First-principles data

| compound | case | theory | remark | mean cation Bader charge Q_B in cation layer 1 from the positively polarised surface [e] | mean cation Bader charge Q_B in cation layer 2 from the positively polarised surface [e] | mean cation Bader charge Q_B in cation layer 3 from the positively polarised surface [e] | mean cation Bader charge Q_B in cation layer 4 from the positively polarised surface [e] | mean cation Bader charge Q_B in cation layer 5 from the positively polarised surface [e] | mean cation Bader charge Q_B in cation layer 6 from the positively polarised surface [e] |
|---|---|---|---|---|---|---|---|---|---|
| freestanding ZrO2 membrane with (011) faces and 8 cation layers, derived from the polar oIII polymorph (Pca2_1) | top and bottom surfaces each losing 3 O per 38 Å² cell and gaining 2 F per O lost, polar direction c | r2SCAN+rVV10 | not checked against measurements | 2.76 | 2.71 | 2.68 | 2.68 | 2.69 | 2.68 |
| a free-standing (011) film of 8 cation layers cut from polar orthorhombic (Pca21) Hf0.5Zr0.5O2 | polar axis c, Hf and Zr in alternate planes, at -1.5% biaxial strain, with 1 × (OH⁻ added on the positive face and H⁺ added on the negative face) per 36 Å² cell | r2SCAN+rVV10 | not checked against measurements | 2.62 | 2.64 | 2.66 | 2.66 | 2.67 | 2.67 |